DFT results

| crystal | case | method | force pulling the SiHF2 back (at 14.8 fs) [eV/Å] | force pulling the SiHF2 back (at 29.8 fs) [eV/Å] | force pulling the SiHF2 back (at 47.8 fs) [eV/Å] | force pulling the SiHF2 back (at 70.3 fs) [eV/Å] | force pulling the SiHF2 back (at 103.3 fs) [eV/Å] |
|---|---|---|---|---|---|---|---|
| (110)-oriented Si slab with one Si-H bond per top atom, to which 1.6 HF per nm² is then added | recoil ejection of SiHF2 from the surface, SiHF$_2$ with 1 Si-Si bond to the surface given 4.869 eV of translational energy straight out along the normal, its Si starting 0.91 Å under the highest atom, single run in a 1.25 nm² cell at 0 K | r2SCAN molecular dynamics | 2.01 | 2.08 | 1.95 | 1.74 | 1.37 |